Computed values

According to AM05+SOC, L12 TiCo3 (+1.5% isotropic strain within the (001) plane) has a DOS within ~0.2 eV of E_F of 1.235 states/eV per atom, a largest single-site spin moment (m_max) of 1.149 Bohr magnetons and a maximum absolute local orbital moment of 0.064 Bohr magnetons.